Computed values

second intermediate in the aqueous cleavage of the Ge-Ge bond of GeH(OH)2-GeH3 (a cluster model of germanium) by OH⁻ with N(CH3)4⁺, 3 further explicit waters, etchant at 1 mol/L, its parts already together, associative path; at this point: with the bond broken and a new group on the center by B3LYP-D4/C-PCM → interatomic distance r(Ge-Ge) for the bond to the departing group 4.113 Å
the transition state in the aqueous oxidation of the Ge-Ge bond of GeH-Ge at a corner of a ten-atom cage cut from germanium and capped with H, as on a (111) face (a cluster model of germanium) by H2O2, 3 further explicit waters, etchant at 1 mol/L, one-step oxidation; at this point: 2 Ge-O bonds form, Ge-Ge breaks, O-O breaks and 4 H transfers by B3LYP-D4/C-PCM → interatomic distance r(Ge-Ge) for the bond to the departing group 2.616 Å, unsigned wavenumber of the imaginary mode 540 cm⁻¹, d(Ge–O) of the forming bond 2.393 Å, ∠(incoming group···central atom–leaving group) 57 degrees